DFT results

BaHgIn (P63/mmc) was studied in PBEsol+D3(BJ) (remark: doubtful), where its density of states within about 0.2 eV of the Fermi energy equals 0.722 states/eV per atom. Cu4AgAl5 (P4/mmm, no. 123) (-2.4% uniaxial strain along [110]) was studied in HSE06, where its density of states within about 0.2 eV of the Fermi energy equals 0.248 states/eV per atom and its axial stress under uniaxial loading (tensile positive) equals -2.768 GPa. Mg2Y3 (P4/mmm, no. 123) was studied in r²SCAN, where its density of states within about 0.2 eV of the Fermi energy equals 1.212 states/eV per atom. Within PBEsol+SOC, MgCo2B2 (I4/mmm, no. 139) is found to have a density of states within about 0.2 eV of the Fermi energy of 0.286 states/eV per atom. Within r²SCAN, Mo2VSi2 (P4/mbm, no. 127) (-1.2% biaxial strain in the (001) plane) is found to have a density of states within about 0.2 eV of the Fermi energy of 0.732 states/eV per atom, an E_strain of 4.042 meV/atom and a ⟨σ_∥⟩ (tension positive) of -3.944 GPa. Within GGA-PBEsol, Sc2CoRh3Sn2 (Fmmm, no. 69) (+3% uniaxial strain along [100], other dimensions held) is found to have a density of states within about 0.2 eV of the Fermi energy of 0.565 states/eV per atom, an E_strain of 8.879 meV/atom and an axial stress under uniaxial loading (tensile positive) of 6.069 GPa. Within OFR2, Mg7Ga (P-6m2, no. 187) is found to have a density of states within about 0.2 eV of the Fermi energy of 0.408 states/eV per atom. Within HSE06, CsCl-type InTe is found to have a density of states within about 0.2 eV of the Fermi energy of 0.433 states/eV per atom and an avg. Fermi velocity v_F of 9.467 10⁵ m/s. La2Rh4FeBi3 (P-4m2) was studied in r²SCAN (remark: not the ground state), where its density of states within about 0.2 eV of the Fermi energy equals 0.625 states/eV per atom, its spin polarization near the Fermi level equals -33.24 %, its G_H equals 23.57 GPa, its isotropic Young's modulus in the Voigt–Reuss–Hill (VRH) scheme equals 65.91 GPa, its C11 equals 144.8 GPa and its C12 equals 63.64 GPa. FeMnS3 (P2_1/m, no. 11) was studied in PBEsol+SOC, where its density of states within about 0.2 eV of the Fermi energy equals 0.714 states/eV per atom, its maximum atom-resolved spin moment equals 2.240 μ_B and its maximum absolute local orbital moment equals 0.020 μ_B. Within GGA-PBEsol, cubic V3Si (+0.75% uniaxial strain along [111]) is found to have a density of states within about 0.2 eV of the Fermi energy of 1.508 states/eV per atom, an E_strain of 0.375 meV/atom and an axial stress under uniaxial loading (tensile positive) of 1.358 GPa. Within SCAN, Hf3In5 (Pmmm, no. 47) is found to have a density of states within about 0.2 eV of the Fermi energy of 0.438 states/eV per atom. MoReTe4 (P-6m2, no. 187) (at 2 GPa) was studied in r2SCAN+rVV10, where its density of states within about 0.2 eV of the Fermi energy equals 0.577 states/eV per atom. Pd2Te3 (R-3m) was studied in vdW-DF3-opt1, where its density of states within about 0.2 eV of the Fermi energy equals 0.536 states/eV per atom. Nb2Si2CGe3 (Cmm2, no. 35) was studied in r²SCAN, where its density of states within about 0.2 eV of the Fermi energy equals 0.544 states/eV per atom. Ta2Sn (P63/mmc) was studied in HSE06, where its density of states within about 0.2 eV of the Fermi energy equals 0.617 states/eV per atom.